Q: What does linear response in r²SCAN give for rhombohedral ScZrMoTc₃ (space group R3m)?
A: The total EPC strength is 0.89.

Q: What does linear response in PBEsol give for hexagonal SrPt₃In₂ (space group P6mm)?
A: The total EPC strength is 0.23.

Q: What does linear response in PBEsol give for hexagonal Ba₃Sr (space group P6₃/mmc)?
A: The total EPC strength is 0.44.

Task: estimate the linear response in PBEsol result for orthorhombic Y₂MgTlPb₂ (space group Immm).
Answer: total EPC strength 0.40

Task: estimate the linear response in PBEsol result for trigonal TiMo₂C₂ (space group P3̄m1).
Answer: total EPC strength 0.38

Q: What does linear response in r²SCAN give for Li2AlB2 (space group R-3m)?
A: The total EPC strength is 0.80.

Q: What does linear response in PBEsol give for L12 NbRu₃ (space group Pm3̄m)?
A: The total EPC strength is 0.75.

Task: estimate the linear response in PBEsol result for rhombohedral Li₂BaAg₂Bi₂ (space group R3̄m).
Answer: total EPC strength 0.20

Task: estimate the linear response in r²SCAN result for rhombohedral Ca₂AlSiH₂ (space group R3m).
Answer: total EPC strength 0.30

Task: estimate the linear response in r²SCAN result for tetragonal Zr₃Zn (space group I4/mmm).
Answer: total EPC strength 0.40

Q: What does linear response in r²SCAN give for trigonal Li₂Au₃Sn (space group P3̄m1)?
A: The total EPC strength is 0.70.

Task: estimate the linear response in PBEsol result for cubic CdIn₃ (space group Pm3̄m).
Answer: total EPC strength 0.84

Task: estimate the linear response in PBEsol result for hexagonal NbP (space group P6₃/mmc).
Answer: total EPC strength 0.32

Q: What does linear response in PBEsol give for orthorhombic Ba₂BiSb₂ (space group Immm)?
A: The total EPC strength is 1.31.

Task: estimate the linear response in PBEsol result for tetragonal Li₂Mg₃As₃ (space group I4̄m2).
Answer: total EPC strength 0.56

Q: What does linear response in PBEsol give for cubic InGe₇ (space group P4̄3m)?
A: The total EPC strength is 0.58.